Calculated properties

Task: estimate the DFT-r2SCAN result for SrPdAuZn [R3m].
Answer: real permittivity ε′ at 633 nm -8.9 and optical dielectric constant (imaginary part, 633 nm) 6.1